DFT results

Calculations on cubic Li5Lu3Pd8 [Pm-3m, cubic] with a learned potential, Reuss's bound at 300 K, on a structure that the potential relaxed and DFT didn't yield a bulk modulus in the Reuss approximation at 300 K computed with a machine-learned force field of 86.1 GPa.
With PET-OMat, Reuss's bound at 300 K, on a structure that the potential relaxed and DFT didn't, we obtain for monoclinic Th2MoC2 [C2/m, monoclinic] a bulk modulus in the Reuss approximation at 300 K computed with a machine-learned force field of 115.5 GPa.
With PET-OMat, Reuss's bound at 300 K (on a structure that the potential relaxed and DFT didn't), we obtain for tetragonal NaTmPb2 [P4/mmm, tetragonal] a bulk modulus in the Reuss approximation at 300 K computed with a machine-learned force field of 30 GPa.
Calculations on orthorhombic Pd2In3Pb [Pmma, orthorhombic] with a learned potential, Reuss's bound at 300 K, on a structure that the potential relaxed and DFT didn't yield a bulk modulus in the Reuss approximation at 300 K computed with a machine-learned force field of 76.8 GPa.
Calculations on NZP-type RbZr2(PO4)3 with a learned potential, Reuss's bound at 300 K, on a structure that the potential relaxed and DFT didn't yield a bulk modulus in the Reuss approximation at 300 K computed with a machine-learned force field of 129.6 GPa.
With a learned potential, Reuss's bound at 300 K, on a structure that the potential relaxed and DFT didn't, we obtain for orthorhombic Mg2ZrNi9B6 [C222, orthorhombic] a bulk modulus in the Reuss approximation at 300 K computed with a machine-learned force field of 199.1 GPa.
With a learned potential, Reuss's bound at 300 K, on a structure that the potential relaxed and DFT didn't, we obtain for LaB2C4 [Cc] a bulk modulus in the Reuss approximation at 300 K computed with a machine-learned force field of 132.4 GPa.
With PET-OMAD, Reuss's bound at 300 K (on a structure that the potential relaxed and DFT didn't), we obtain for hexagonal CaAgPb [P-62m, hexagonal] a bulk modulus in the Reuss approximation at 300 K computed with a machine-learned force field of 58 GPa.
Calculations on tetragonal CsCaOs4P4 [P4/mmm, tetragonal] with PET-OMAD, Reuss's bound at 300 K (on a structure that the potential relaxed and DFT didn't) yield a bulk modulus in the Reuss approximation at 300 K computed with a machine-learned force field of 62 GPa.
With PET-OMAD, Reuss's bound at 300 K (on a structure that the potential relaxed and DFT didn't), we obtain for HfZr [Pnma] a bulk modulus in the Reuss approximation at 300 K computed with a machine-learned force field of 92 GPa.
With a learned potential, Reuss's bound at 300 K, on a structure that the potential relaxed and DFT didn't, we obtain for tetragonal Ba2Ag3Ge5 [P-4m2, tetragonal] a bulk modulus in the Reuss approximation at 300 K computed with a machine-learned force field of 60 GPa.
Calculations on HfZr2Ti [P-6m2] with PET-OMAD, Reuss's bound at 300 K (on a structure that the potential relaxed and DFT didn't) yield a bulk modulus in the Reuss approximation at 300 K computed with a machine-learned force field of 92 GPa.
Calculations on tetragonal SmZn2Ge2 [I4/mmm, tetragonal] with a learned potential, Reuss's bound at 300 K, on a structure that the potential relaxed and DFT didn't yield a bulk modulus in the Reuss approximation at 300 K computed with a machine-learned force field of 63.2 GPa.
Calculations on ScZrGeAs [Cmcm] with PET-OMAD, Reuss's bound at 300 K (on a structure that the potential relaxed and DFT didn't) yield a bulk modulus in the Reuss approximation at 300 K computed with a machine-learned force field of 97 GPa.
With PET-OMat, Reuss's bound at 300 K (on a structure that the potential relaxed and DFT didn't), we obtain for monoclinic Ca2NiAg2Zn4 [Cm, monoclinic] a bulk modulus in the Reuss approximation at 300 K computed with a machine-learned force field of 58 GPa.
Calculations on orthorhombic LuMnC2 [Pnma, orthorhombic] with a learned potential, Reuss's bound at 300 K, on a structure that the potential relaxed and DFT didn't yield a bulk modulus in the Reuss approximation at 300 K computed with a machine-learned force field of 176.4 GPa.
Calculations on orthorhombic HfTi2C [Cmmm, orthorhombic] with PET-OMat, Reuss's bound at 300 K (on a structure that the potential relaxed and DFT didn't) yield a bulk modulus in the Reuss approximation at 300 K computed with a machine-learned force field of 126 GPa.
Calculations on monoclinic Tm2Cd5Zn2 [C2/m, monoclinic] with a learned potential, Reuss's bound at 300 K, on a structure that the potential relaxed and DFT didn't yield a bulk modulus in the Reuss approximation at 300 K computed with a machine-learned force field of 63.6 GPa.
With PET-OMat, Reuss's bound at 300 K, on a structure that the potential relaxed and DFT didn't, we obtain for tetragonal LaRhAlSi2 [I4mm, tetragonal] a bulk modulus in the Reuss approximation at 300 K computed with a machine-learned force field of 96.6 GPa.
With a learned potential, Reuss's bound at 300 K, on a structure that the potential relaxed and DFT didn't, we obtain for orthorhombic LuPdAs [Pnma, orthorhombic] a bulk modulus in the Reuss approximation at 300 K computed with a machine-learned force field of 120 GPa.
With a learned potential, Reuss's bound at 300 K, on a structure that the potential relaxed and DFT didn't, we obtain for NiAlSi2P4 [I-42m] a bulk modulus in the Reuss approximation at 300 K computed with a machine-learned force field of 103.7 GPa.
Calculations on cubic Li4Rh7P6 [Im-3m, cubic] with a learned potential, Reuss's bound at 300 K, on a structure that the potential relaxed and DFT didn't yield a bulk modulus in the Reuss approximation at 300 K computed with a machine-learned force field of 159.5 GPa.
With a learned potential, Reuss's bound at 300 K, on a structure that the potential relaxed and DFT didn't, we obtain for orthorhombic MgNb2Ni3P3 [Pnma, orthorhombic] a bulk modulus in the Reuss approximation at 300 K computed with a machine-learned force field of 185.9 GPa.
Calculations on hexagonal NaCa3N [P63/mmc, hexagonal] with a learned potential, Reuss's bound at 300 K, on a structure that the potential relaxed and DFT didn't yield a bulk modulus in the Reuss approximation at 300 K computed with a machine-learned force field of 19.4 GPa.